Crystal	Case	Theory	dav(Co–O_ligand) [Å]	Average Co–OH₂ bond length [Å]	Number of solute–outer water hydrogen bonds with the solute as donor	Count of accepted hydrogen bonds from outer-sphere water
aqueous [Co(NO2)(H2O)4]⁺	octahedral, quartet, ligand bound by 2 O; ligand, in any protonation state: nitrite	B3LYP-D4/C-PCM with 12 explicit outer waters	2.210	2.102	8	3
aqueous-phase [Co(H3SiO4)(H2O)5]2+	octahedral, singlet, ligand bound by 1 O, protonated at O ×3; ligand, in any protonation state: silicate	B3LYP-D4/C-PCM with 12 explicit outer waters	1.855	1.937	11	3